First-principles data

Formula; Space group; Functional; Remark; Result
Cu2 P2 Pb1 Sr1; P-3m1; HSE06; -; lowest optical phonon at the zone centre (negative if imaginary) 53.46 cm⁻¹
Cd3 Mg1 Te4; P3m1; TASK; -; calculated band gap 2.28 eV
Cd1 Hg1 Mn2 S3 Se1; Pm; PBEsol; "not the ground state; without LO-TO splitting"; highest zone-center phonon 293 cm⁻¹
As1 Ga1 In1 N1; Pmn2_1; r²SCAN+SOC; -; formation energy -0.23 eV per atom